First-principles data

MACE-MPA-0 (machine-learned potential) predicts that VZr2N3 (I4/mmm, #139) has a bulk modulus of 238 GPa.
DFT-PBEsol gives TaNbC2 (R-3m, #166) (-1.5% uniaxial strain along [1-100]) a volume of 11 Å³/atom.
PBE+U predicts that Ba3Fe2O5F2 (I4/mmm, #139) has a largest spin moment on one atom of 4.160 μB.
GFN1-xTB (tight binding) predicts that B4N3As (Imm2, #44) (remark: doubtful: it relaxed to a cell whose proportions differ from the given one's by over 8%) has a density of states within about 0.2 eV of the Fermi level of 0.132 states/eV per atom.